HSE06 predicts that BaMnO4 (space group Pnma) has a calculated band gap of 1.8 eV.
HSE06 predicts that Ga2 S1 Si1 (space group I-42d) has a calculated band gap of 2.1 eV.
r2SCAN+rVV10 predicts that As4 Ba3 Bi1 (space group Immm) has a calculated band gap of 0.0 eV.
HSE06 gives delafossite LuAgO2 a calculated band gap of 3.5 eV.